Formula	Space group	Case	Theory	Remark	Result	measured
SnGe₅	P2₁/m, No. 11	+1.5% biaxial strain in the (001) plane	MACE-MPA-0 (machine-learned potential)	-	E_strain 4.261 meV atom⁻¹; average in-plane stress (tensile positive) 1.755 GPa	-
Rb₂PbF₂I₄	I4/mmm, No. 139	on the lattice of Cs2PbF2I4	HSE	-	theoretical E_gap 1.30 eV	-
CrNi₅P	P4/mmm, No. 123	-	MACE-MPA-0 (machine-learned potential)	-	c44 94.35 GPa; isotropic Poisson ratio (VRH) 0.307; isotropic aggregate VP 6.243 km s⁻¹; transverse sound velocity vt of the polycrystalline aggregate 3.292 km s⁻¹; ΘD (elastic) 484.5 K	-
Sc₂MnRu₃	P3̄m1, No. 164	-	PET-OMat-S (machine-learned potential)	-	enthalpy of formation -0.30 eV atom⁻¹	-
Ti (titanium)	R3̄m, No. 166	-0.8% uniaxial strain along [1-100]	r²SCAN	-	theoretical E_gap 0.00 eV	unstrained Ti (hexagonal): band gap 0 eV (a metal, no gap)
HfSSe	P63mc	+1.5% uniaxial strain along [1-100]	r2SCAN+rVV10	-	average volume per atom 24.2 A^3/atom	-
Ta2WFe	P4/mmm	spins alternating (100) planes	BLYP+SOC	-	magnetization M 0.00 μB per atom	-
CuSe₂F	C222₁, No. 20	-	WC	doubtful: it includes the strain energy of another functional's geometry	enthalpy of formation -0.58 eV atom⁻¹	-
CdAl₂O₄ (cadmium aluminum oxide)	Imma, No. 74	on the lattice of CdFe2O4	HSE	-	theoretical lowest direct bandgap 3.233 eV; Hill-averaged shear modulus GH 71.60 GPa; Hill Young's modulus EH 180.2 GPa; isotropic Poisson ratio (VRH) 0.259; isotropic aggregate VP 6.846 km s⁻¹; transverse sound velocity vt of the polycrystalline aggregate 3.906 km s⁻¹	-
Cu₂MoSe₄	I4̄2m, No. 121	+1.2% shear strain between [100] and [001]	HSE	-	theoretical E_gap 1.55 eV	-
MgCdZn₂S₄	R3m, No. 160	-0.75% biaxial strain in the (0001) plane	TASK	-	theoretical lowest direct bandgap 3.263 eV	-
K₂TaNbO₆	Cm, No. 8	+1% uniaxial strain along [001]	HSE	-	electron effective mass m* 0.60 m_0	-